amorphous InGaZnO4, Zn atom (bonded to 4 O; 3.94 Å from the defect) at interstitial H (charge -1; as a hydroxyl; nearest metals Zn at 2.4 Å, Ga at 2.5 Å, Ga at 2.7 Å, Zn at 2.9 Å and Zn at 2.9 Å) by LAK on r2SCAN geometries (remark: such values missed their lab check; a learned potential made the glass; it may ionize in a larger cell; metals trap two of the electrons, and in HSE06 such forms are almost never as stable as charge +1) -> C_Q (e²qQ/h) of ⁶⁷Zn 20.8 MHz